Computed values

CrGeTe6 (C2/m)
functional: DFT-HSE06
calculated E_gap: 0.00 eV

SnAt2 (P63mc, no. 186)
functional: r2SCAN+rVV10
calculated E_gap: 1.25 eV

C10H16BrCuN4Se2 (C2/c, no. 15)
functional: DFT-HSE06
calculated E_gap: 4.21 eV

Y2CoRhO6 (P21/c)
functional: DFT-HSE06
calculated E_gap: 2.57 eV

Sc2Ir4AlSi3 (P-4m2, no. 115)
functional: DFT-r2SCAN
calculated E_gap: 0.00 eV

Au2Al2Sn (P63/mmc, no. 194)
functional: DFT-r2SCAN
calculated E_gap: 0.00 eV

CsAg2I3 (Pnma, no. 62)
functional: DFT-HSE06
calculated E_gap: 3.36 eV

C33H24N4 (P1, no. 1)
functional: DFT-HSE06
calculated E_gap: 2.74 eV

Pt3IrTe8 (C2/m, no. 12)
functional: r2SCAN+rVV10
calculated E_gap: 0.00 eV

BaCa2Mg2Sn2 (R-3m, no. 166)
functional: DFT-r2SCAN
calculated E_gap: 0.00 eV

NaLiTiS3 (P21/m, no. 11)
functional: DFT-HSE06
calculated E_gap: 1.70 eV

Be2CoCl6 (C2/c, no. 15)
functional: r2SCAN+U
calculated E_gap: 3.56 eV

FeGeOS (P212121)
functional: DFT-r2SCAN
calculated E_gap: 0.71 eV

Rb2Pa2O5F2 (I4/mmm, no. 139)
functional: DFT-r2SCAN
calculated E_gap: 3.15 eV

Sc8PtIn3 (P63mc, no. 186)
functional: DFT-r2SCAN
calculated E_gap: 0.00 eV

ZnWO4 (P2/c)
functional: DFT-HSE06
calculated E_gap: 4.41 eV

BaIn2HfF8 (P2/m)
functional: DFT-HSE06
calculated E_gap: 3.04 eV

YAlSe3 (Cm, no. 8)
functional: r2SCAN+rVV10
calculated E_gap: 1.66 eV

LiInTeS4 (Imma, no. 74)
functional: DFT-HSE06
calculated E_gap: 1.30 eV

CaCu(AsO4)(OH) (P212121, no. 19)
functional: DFT-HSE06
calculated E_gap: 4.00 eV

Tl5USe5 (C2/m, no. 12)
functional: r2SCAN+rVV10
calculated E_gap: 0.88 eV

KNa2NpCl6 (R3, no. 146)
functional: DFT-HSE06
calculated E_gap: 3.85 eV

MgCuBi (P63mc)
functional: DFT-r2SCAN
calculated E_gap: 0.00 eV

AgGaSiSe4 (I-4, no. 82)
functional: DFT-HSE06
calculated E_gap: 2.65 eV
lab value: AgGaSiSe4 (orthorhombic): band gap 2.63 eV